DFT-LDA gives MnFePd3Ni3 [Amm2] a net magnetic moment μ of 1.16 μB/atom.